- Ti$_{2}$WO$_{6}$, film, in (10$\bar{1}$0) orientation,, ~13 Å thick, indexed on the ordered crystal's axes, outermost Ti replaced by V: HSE06 net spin moment 0.3 μB per atom
- Al$_{8}$Cr [I4/mmm], (001) facet, 3.9 Å thick film: PBEsol net spin moment 0.3 μB per atom
- Mn$_{2}$LaGeSi [I4mm], (100) facet, 8.0 Å thick film: PBEsol net spin moment 0.9 μB per atom
- InCrS3 [Cmc21]: HSE06 net spin moment 0.6 μB per atom
- Ni$_{4}$PtFe$_{2}$Mn [Amm2]: HSE06 net spin moment 1.8 μB per atom
- RhMnTiHf [P4mm], (110) facet, 6.5 Å thick film: r2SCAN+rVV10 (remark: doubtful) net spin moment 0.4 μB per atom
- Ni$_{3}$Rh [I4/mmm], (100) facet, 3.5 Å thick film: vdW-DF2 net spin moment 0.8 μB per atom
- hexagonal NiFeGe, (10$\bar{1}$0) facet, 10.4 Å thick film: r2SCAN (remark: not the ground state) net spin moment 0.9 μB per atom
- Co2BiO6 [P-31m]: LDA net spin moment 0.2 μB per atom
- AlPtCoMn [F$\bar{4}$3m], (110) facet, 8.4 Å thick film: r2SCAN net spin moment 1.4 μB per atom
- Pd$_{6}$MnSb [P4/mmm]: r2SCAN net spin moment 0.6 μB per atom
- Sn$_{6}$Mn$_{6}$Hf [P6/mmm], (10$\bar{1}$1) facet, 12.2 Å thick film: PBEsol net spin moment 1.1 μB per atom